First-principles data

| Compound | System | Functional | Remark | Defect formation energy [eV] |
|---|---|---|---|---|
| Hf2TiSe2Te4 | neutral vacancy on the Hf sublattice (VHf) in a sheet, 27-atom supercell, referenced to the pure elements | DFT-HSE06 | doubtful: it includes the strain energy of another functional's geometry | 5.50 |